First-principles data

Cl interstitial in 3:1:1 (In:Ga:Zn) amorphous In-Ga-Zn oxide (charge -1, as a chloride ion, with Cl bonded to In at 2.62 Å, In at 2.80 Å) was studied in r2SCAN (remark: a learned potential made the glass), where its highest harmonic vibrational frequency of the defect atoms (host fixed) equals 233 1/cm and its Bader partial charge on that chlorine equals -0.69 e. gaseous WOS (name: oxosulfidotungsten) was studied in ωB97M-V//ωB97X-D3(BJ) (remark: a ground state's spin is unsure; spin-contaminated), where its cation relaxation energy (E_relaxed − E_neutral geometry) equals -0.08 eV and its energy of the relaxed anion relative to the anion at the neutral geometry equals -0.33 eV.